Task: estimate the HSE06 hybrid DFT result for a substitutional Fe impurity at the Y site (FeY) in cubic Y<sub>2</sub>O<sub>3</sub> (space group Ia-3) (charge -2, spin 3/2, on the Y site with 6 O at a mean 2.28 Å, about C1 symmetry, nucleus: Y with 6 O at 2.25 to 2.36 Å, 3.2 Å from the atom with the most spin, mean of 2 alike).
Answer: net spin on the atom (in its Voronoi cell) -0.069 electrons, net s spin on the atom (in its PAW sphere) -0.004 electrons, net p spin on the atom (in its PAW sphere) -0.015 electrons, net d spin on the atom (in its PAW sphere) -0.036 electrons and net f spin on the atom (in its PAW sphere) -0.003 electrons

Q: What does DD-PBE0 on HSE06 geometries give for C on O's site in rutile SnO2 (space group P42/mnm) (charge +3, spin 1/2, about C1 symmetry, nucleus: Sn with 4 O at 1.96 to 2.12 Å and 1 C at 2.18 Å, 2.18 Å from the atom with the most spin) (remark: this charge is never the stable one; a lower, rearranged state exists)?
A: The net spin on the atom (in its Voronoi cell) is 0.068 electrons.

Task: estimate the DD-PBE0 on HSE06 geometries result for the Sc-Ta pair (ScHf–TaHf) in monoclinic HfO<sub>2</sub> (charge +1, spin 1/2, about C1 symmetry, nucleus: Sc with 7 O at 2.05 to 2.31 Å, part of the defect, 2.19 Å from the atom with the most spin).
Answer: net spin on the atom (in its Voronoi cell) -0.010 electrons

Q: What does HSE06 hybrid DFT give for a substitutional Sc impurity at the Si site next to a substitutional vanadium impurity at the Si site in 4H-SiC (4H polytype, charge -1, spin 1/2, on the quasi-cubic site of Si and the quasi-cubic site of Si, about C1 symmetry, nucleus: Si with 4 C at 1.87 to 1.90 Å, 3.05 Å from the atom with the most spin, mean of 2 alike)?
A: The net spin on the atom (in its Voronoi cell) is 0.008 electrons, the net s spin on the atom (in its PAW sphere) is 0.003 electrons and the net p spin on the atom (in its PAW sphere) is 0.004 electrons.

Q: What does r2SCAN on HSE06 geometries give for the S-Zn pair (SSi–ZnSi) in Si (charge +1, spin 1/2, about Cs symmetry, nucleus: Si with 3 Si at 2.32 to 2.36 Å and 1 Zn at 2.41 Å, with the most spin, mean of 2 alike) (remark: probably depends on the cell's size)?
A: The net spin on the atom (in its Voronoi cell) is 0.118 electrons.

Q: What does r2SCAN on HSE06 geometries give for the Mg-H pair (Mg<sub>C</sub>–H<sub>i</sub>) in C (space group Fd-3m) (charge +1, spin 1, about C3v symmetry, nucleus: C with 4 C at 1.50 to 1.55 Å, 2.34 Å from the atom with the most spin, mean of 3 alike)?
A: The net spin on the atom (in its Voronoi cell) is 0.025 electrons.

Q: What does PBEsol on HSE06 geometries give for the W-vacancy pair (WHf–VHf) in HfZrO<sub>4</sub> (space group Pc) (polar orthorhombic phase, Hf and Zr in alternate (001) planes, charge -1, spin 1/2, about C1 symmetry, nucleus: Hf with 7 O at 2.02 to 2.26 Å, 2.12 Å from the atom with the most spin) (remark: this charge is never the stable one)?
A: The net spin on the atom (in its Voronoi cell) is -0.011 electrons.

Q: What does r2SCAN on HSE06 geometries give for Ta on Al's site in α-Al2O3 (space group R-3c) (charge +1, spin 1/2, about C1 symmetry, nucleus: Ta with 6 O at 1.91 to 2.09 Å, part of the defect and with the most spin)?
A: The net spin on the atom (in its Voronoi cell) is 0.713 electrons.

Q: What does r2SCAN on HSE06 geometries give for the Ti-vacancy pair (TiZr–VO) in monoclinic ZrO<sub>2</sub> (space group P2<sub>1</sub>/c) (charge +1, spin 1/2, on the O site with 3 Zr at a mean 2.09 Å, about C1 symmetry, nucleus: Ti with 6 O at 1.95 to 2.33 Å, part of the defect and with the most spin)?
A: The net spin on the atom (in its Voronoi cell) is 0.806 electrons.

Q: What does HSE06 hybrid DFT give for the Si-Si pair (SiHf–SiHf) in hafnon (HfSiO<sub>4</sub>) (charge +1, spin 1/2, about C1 symmetry, nucleus: Hf with 8 O at 2.07 to 2.30 Å, 4.23 Å from the atom with the most spin)?
A: The net spin on the atom (in its Voronoi cell) is 0.000 electrons.

Q: What does PBEsol on HSE06 geometries give for a substitutional Mn impurity at the La site (MnLa) in hexagonal La<sub>2</sub>O<sub>3</sub> (space group P-3m1) (charge +2, spin 1, about C3v symmetry, nucleus: Mn with 4 O at 1.68 to 1.73 Å, part of the defect and with the most spin)?
A: The net spin on the atom (in its Voronoi cell) is 1.602 electrons.

Task: estimate the DD-PBE0 on HSE06 geometries result for the Mn-P pair (MnGa–PN) in GaN (charge 0, spin 2, about C3v symmetry, nucleus: P with 1 Mn at 2.24 Å and 3 Ga at 2.24 Å, part of the defect, 2.24 Å from the atom with the most spin).
Answer: net spin on the atom (in its Voronoi cell) -0.158 electrons

Task: estimate the HSE06 hybrid DFT result for interstitial Ir in β-Si3N4 (space group P63/m) (charge 0, spin 1/2, about C1 symmetry, nucleus: Si with 4 N at 1.72 to 1.74 Å, 3.54 Å from the atom with the most spin).
Answer: net spin on the atom (in its Voronoi cell) 0.008 electrons, net p spin on the atom (in its PAW sphere) 0.002 electrons and net d spin on the atom (in its PAW sphere) 0.003 electrons

Q: What does DD-PBE0 on HSE06 geometries give for the O-Te pair (OP–TeP) in GaP (charge +1, spin 1/2, about C1 symmetry, nucleus: P with 4 Ga at 2.32 to 2.37 Å, 2.37 Å from the atom with the most spin) (remark: this charge is never the stable one)?
A: The net spin on the atom (in its Voronoi cell) is 0.054 electrons.